First-principles data

the aqueous cleavage of the Si-O bond of Si(OSiH3)F2-OSiH3 (a cluster model of SiO2) by NH2O⁻, 3 further explicit waters, etchant at 1 mol/L, associative path
functional: ωB97M-V/SMD//B3LYP-D4
remark: this method missed its lab check
electronic energy of the reactant complex relative to the separated reactants: -35.0 kJ/mol
electronic energy of the first transition state relative to the separated reactants (Si-O forms and H transfer): -30.9 kJ/mol
electronic energy of the first intermediate relative to the separated reactants (adduct): -143.6 kJ/mol
electronic energy of the second transition state relative to the separated reactants (Si-O forms): -104.1 kJ/mol
electronic energy of the second intermediate relative to the separated reactants (adduct): -126.1 kJ/mol
electronic energy of the third transition state relative to the separated reactants (Si-O breaks): -76.8 kJ/mol

Ga-As bond breaking by OH⁻(aq) in GaAs modeled as a Ga(OH)2(H2O)-AsH2 cluster, hydrolysis in 1 M etchant with 2 extra explicit solvent waters
functional: ωB97M-V/SMD//B3LYP-D4
remark: this method missed its lab check; includes the metal's uptake of water; the metal may hold too few waters
electronic energy of the reactant complex relative to the separated reactants: -127.1 kJ/mol
electronic energy of the first transition state relative to the separated reactants (Ga-O forms and Ga-As breaks): -37.9 kJ/mol
electronic energy of the intermediate relative to the separated reactants (with the bond broken and no new group other than water on the metal): -47.9 kJ/mol
electronic energy of the second transition state relative to the separated reactants (H transfer): -34.7 kJ/mol
electronic energy of the product complex relative to the separated reactants: -112.1 kJ/mol

cleavage of the Sn–O bond in the tin-oxo resist model cluster Sn(CH3)(OH)2-OSn(OH)2CH3 by aqueous H3PO4, 3 added explicit waters, c(etchant) = 1 mol/L, via initial addition of the new group to the metal
functional: ωB97M-V/SMD//B3LYP-D4
remark: this method missed its lab check; includes the metal's uptake of water; the metal may hold too few waters; forms with a further bridge, which can be much lower, were left out
electronic energy of the reactant complex relative to the separated reactants: -99.8 kJ/mol
electronic energy of the first intermediate relative to the separated reactants (with the bond whole and a new group other than water on the metal): -102.9 kJ/mol
electronic energy of the second transition state relative to the separated reactants (3 H transfers): -86.6 kJ/mol
electronic energy of the second intermediate relative to the separated reactants (with the bond whole and a new group other than water on the metal): -121.0 kJ/mol
electronic energy of the product complex relative to the separated reactants: -107.2 kJ/mol

Zr–O bond cleavage in Zr(OH)3-OZr(OH)3 (a cluster model of ZrO2) by H2O2 in aqueous solution with the reagent's O–O bond left intact, 3 added explicit waters, c(etchant) = 1 mol/L, via initial addition of the new group to the metal
functional: ωB97M-V/SMD//B3LYP-D4
remark: this method missed its lab check; includes the metal's uptake of water; the metal may hold too few waters; forms with a further bridge, which can be much lower, were left out
electronic energy of the reactant complex relative to the separated reactants: -123.4 kJ/mol
electronic energy of the first transition state relative to the separated reactants (Zr-O forms): -112.0 kJ/mol
electronic energy of the first intermediate relative to the separated reactants (with the bond whole and a new group other than water on the metal): -132.1 kJ/mol
electronic energy of the second transition state relative to the separated reactants (H transfer): -123.7 kJ/mol
electronic energy of the second intermediate relative to the separated reactants (with the bond whole and a new group other than water on the metal): -151.4 kJ/mol
electronic energy of the third transition state relative to the separated reactants (Zr-O forms and 3 H transfers): -100.1 kJ/mol

F⁻ attack on an In(OH)2(H2O)-NHIn(OH)2(H2O) cluster representing InN with In–N bond rupture in aqueous medium, 3 added explicit waters, c(etchant) = 1 mol/L, via initial addition of the new group to the metal
functional: ωB97M-V/SMD//B3LYP-D4
remark: this method missed its lab check; includes the metal's uptake of water; the metal may hold too few waters; forms with a further bridge, which can be much lower, were left out
electronic energy of the reactant complex relative to the separated reactants: -96.6 kJ/mol
electronic energy of the first transition state relative to the separated reactants (In-F forms): -80.3 kJ/mol
electronic energy of the intermediate relative to the separated reactants (with the bond whole and a new group other than water on the metal): -117.2 kJ/mol
electronic energy of the second transition state relative to the separated reactants (In-N breaks): -45.0 kJ/mol
electronic energy of the product complex relative to the separated reactants: -87.4 kJ/mol

aqueous reaction between the HF2⁻ anion and Si(OH)3-Cl that breaks the Si–Cl bond, 1 M etchant, 3 more waters treated explicitly, associative channel
functional: ωB97M-V/SMD//B3LYP-D4
remark: this method missed its lab check
electronic energy of the reactant complex relative to the separated reactants: -61.8 kJ/mol
electronic energy of the first transition state relative to the separated reactants (Si-F forms and H transfer): -40.5 kJ/mol
electronic energy of the intermediate relative to the separated reactants (adduct): -73.6 kJ/mol
electronic energy of the second transition state relative to the separated reactants (Si-Cl breaks): -74.3 kJ/mol
electronic energy of the product complex relative to the separated reactants: -134.6 kJ/mol

aqueous Si–C hydrolysis by H2O in SiC or SiCO modeled as a SiF3-CH2SiH3 cluster, associative pathway in pure water, 3 extra explicit H2O
functional: ωB97M-V/SMD//B3LYP-D4
remark: this method missed its lab check
electronic energy of the reactant complex relative to the separated reactants: -20.7 kJ/mol
electronic energy of the first transition state relative to the separated reactants (Si-O forms): -19.2 kJ/mol
electronic energy of the first intermediate relative to the separated reactants (adduct): -23.6 kJ/mol
electronic energy of the second transition state relative to the separated reactants (H transfer): -16.1 kJ/mol
electronic energy of the second intermediate relative to the separated reactants (adduct): -28.2 kJ/mol
electronic energy of the third transition state relative to the separated reactants (Si-C breaks and H transfer): 103.9 kJ/mol

oxidation of the Si-Ge bond in the SiGe cluster model SiH(GeH3)(SiH3)-GeH3 by aqueous peracetic acid, oxidation in a single elementary step, 1 molar etchant, 3 more waters included explicitly
functional: ωB97M-V/SMD//B3LYP-D4
remark: this method missed its lab check
electronic energy of the reactant complex relative to the separated reactants: -31.7 kJ/mol
electronic energy of the transition state relative to the separated reactants (Si-O forms, Ge-O forms, Si-Ge breaks, O-O breaks and H transfer): 71.3 kJ/mol
electronic energy of the product complex relative to the separated reactants: -453.6 kJ/mol

OH⁻-mediated Si–N bond breaking in the SiF3-N(SiH3)2 cluster model of silicon nitride in water, 1 M etchant, 3 more waters treated explicitly, associative channel
functional: ωB97M-V/SMD//B3LYP-D4
remark: this method missed its lab check
electronic energy of the reactant complex relative to the separated reactants: -26.0 kJ/mol
electronic energy of the first intermediate relative to the separated reactants (adduct): -165.2 kJ/mol
electronic energy of the second transition state relative to the separated reactants (Si-O forms): -122.6 kJ/mol
electronic energy of the second intermediate relative to the separated reactants (adduct): -131.6 kJ/mol
electronic energy of the third transition state relative to the separated reactants (Si-N breaks and 2 H transfers): -71.6 kJ/mol
electronic energy of the product complex relative to the separated reactants: -179.3 kJ/mol

aqueous cleavage of the Si-H bond of Si(SiH3)(PH2)(OH)-H (a cluster model of silicon with phosphorus) by water, associative pathway in pure water, 3 extra explicit H2O
functional: ωB97M-V/SMD//B3LYP-D4
remark: this method missed its lab check
electronic energy of the reactant complex relative to the separated reactants: -29.4 kJ/mol
electronic energy of the first transition state relative to the separated reactants (Si-O forms and 2 H transfers): 37.6 kJ/mol
electronic energy of the intermediate relative to the separated reactants (adduct): 31.3 kJ/mol
electronic energy of the second transition state relative to the separated reactants (Si-H breaks and H transfer): 60.9 kJ/mol
electronic energy of the product complex relative to the separated reactants: -87.5 kJ/mol

the aqueous cleavage of the Si-Ge bond of SiH3-GeH3 (a cluster model of SiGe) by water, 3 further explicit waters, in pure water, direct path with no adduct
functional: ωB97M-V/SMD//B3LYP-D4
remark: this method missed its lab check
electronic energy of the reactant complex relative to the separated reactants: -17.0 kJ/mol
electronic energy of the first transition state relative to the separated reactants (Si-O forms, Si-Ge breaks and 2 H transfers): 75.7 kJ/mol
electronic energy of the intermediate relative to the separated reactants (with the bond broken and a new group on the center): 55.0 kJ/mol
electronic energy of the second transition state relative to the separated reactants (2 H transfers): 72.6 kJ/mol
electronic energy of the product complex relative to the separated reactants: -72.4 kJ/mol

Al–O bond cleavage in Al(OH)2(H2O)-OAl(OH)2(H2O) (a cluster model of Al2O3) by H2O2 in aqueous solution with the reagent's O–O bond left intact, 3 added explicit waters, c(etchant) = 1 mol/L, via initial addition of the new group to the metal
functional: ωB97M-V/SMD//B3LYP-D4
remark: this method missed its lab check; includes the metal's uptake of water; the metal may hold too few waters; forms with a further bridge, which can be much lower, were left out
electronic energy of the reactant complex relative to the separated reactants: -81.6 kJ/mol
electronic energy of the first transition state relative to the separated reactants (Al-O forms): -66.0 kJ/mol
electronic energy of the first intermediate relative to the separated reactants (with the bond whole and a new group other than water on the metal): -80.6 kJ/mol
electronic energy of the second transition state relative to the separated reactants (H transfer): -50.5 kJ/mol
electronic energy of the second intermediate relative to the separated reactants (with the bond whole and a new group other than water on the metal): -79.7 kJ/mol
electronic energy of the third transition state relative to the separated reactants (Al-O breaks): -32.2 kJ/mol

NH2O⁻ attack on cluster-modeled low-k organosilicate (Si(OSiH3)2(CH3)-OSiH3) in water with Si-O bond rupture, 1 M etchant, 3 more waters treated explicitly, associative channel
functional: ωB97M-V/SMD//B3LYP-D4
remark: this method missed its lab check
electronic energy of the reactant complex relative to the separated reactants: -31.8 kJ/mol
electronic energy of the first transition state relative to the separated reactants (Si-O forms): -13.4 kJ/mol
electronic energy of the intermediate relative to the separated reactants (adduct): -68.3 kJ/mol
electronic energy of the second transition state relative to the separated reactants (Si-O breaks): -27.4 kJ/mol
electronic energy of the product complex relative to the separated reactants: -51.7 kJ/mol

aqueous-phase reaction of NH2O⁻ with Si(SiH3)2(OH)-SiH3 (Si cluster model) that breaks the Si-Si bond, 1 M etchant, 3 more waters treated explicitly, associative channel
functional: ωB97M-V/SMD//B3LYP-D4
remark: this method missed its lab check
electronic energy of the reactant complex relative to the separated reactants: -86.2 kJ/mol
electronic energy of the first transition state relative to the separated reactants (Si-O forms and H transfer): -56.1 kJ/mol
electronic energy of the first intermediate relative to the separated reactants (adduct): -75.3 kJ/mol
electronic energy of the second transition state relative to the separated reactants (Si-Si breaks): -43.7 kJ/mol
electronic energy of the second intermediate relative to the separated reactants (with the bond broken and a new group on the center): -59.0 kJ/mol
electronic energy of the third transition state relative to the separated reactants (H transfer): -47.6 kJ/mol

the aqueous cleavage of the In-O bond of In(OH)F(H2O)-OIn(OH)2(H2O) (a cluster model of In2O3) by OH⁻, 3 further explicit waters, etchant at 1 mol/L, hydrolysis
functional: ωB97M-V/SMD//B3LYP-D4
remark: this method missed its lab check; includes the metal's uptake of water; the metal may hold too few waters; forms with a further bridge, which can be much lower, were left out
electronic energy of the reactant complex relative to the separated reactants: -169.2 kJ/mol
electronic energy of the transition state relative to the separated reactants (In-O breaks): -136.7 kJ/mol
electronic energy of the product complex relative to the separated reactants: -139.7 kJ/mol

aqueous cleavage of the Si-H bond of Si(OSiH3)3-H (a cluster model of silicon's native oxide) by two HF, reactants plus 3 explicit H2O, preformed etchant complex conc. 1 M, associative mechanism
functional: ωB97M-V/SMD//B3LYP-D4
remark: this method missed its lab check
electronic energy of the reactant complex relative to the separated reactants: -23.1 kJ/mol
electronic energy of the first transition state relative to the separated reactants (Si-F forms and 2 H transfers): -2.3 kJ/mol
electronic energy of the intermediate relative to the separated reactants (adduct): -19.8 kJ/mol
electronic energy of the second transition state relative to the separated reactants (Si-H breaks and 2 H transfers): 26.3 kJ/mol
electronic energy of the product complex relative to the separated reactants: -106.2 kJ/mol